Simulation summary

rev-vdW-DF2 gives VMo2TaS8 (P3m1, No. 156) a density of states within about 0.4 eV of the Fermi energy of 0.305 states/eV per atom, a degree of spin polarisation around EF of -11.64 % and a largest on-site spin moment of 0.747 μ_B.
PBEsol gives TaCoP (Pnma) a density of states within about 0.4 eV of the Fermi energy of 0.669 states/eV per atom.
r2SCAN predicts that Co3Ag6Sn2Bi (P3m1) has a density of states within about 0.4 eV of the Fermi energy of 0.476 states/eV per atom, a degree of spin polarisation around EF of -30.57 % and a largest on-site spin moment of 1.799 μ_B.
LDA gives MoCo2Pt (I4/mmm, No. 139) (pressure: 2.5 GPa) a density of states within about 0.4 eV of the Fermi energy of 1.239 states/eV per atom and a largest on-site spin moment of 0.542 μ_B.
r²SCAN-L gives Ge3Si2C (P3m1) (+3% uniaxial strain along [0001]) a density of states within about 0.4 eV of the Fermi energy of 0.139 states/eV per atom.
WC predicts that TiCoRhSi (Cmmm, No. 65) (+1% (001) biaxial strain) has a density of states within about 0.4 eV of the Fermi energy of 0.659 states/eV per atom.
HISS predicts that Ga6AlNSb6 (Imm2) has a density of states within about 0.4 eV of the Fermi energy of 0.031 states/eV per atom.
SCAN predicts that ordered Mo0.5W0.5N (P-6m2, No. 187) (pressure: 20 GPa) has a density of states within about 0.4 eV of the Fermi energy of 0.501 states/eV per atom.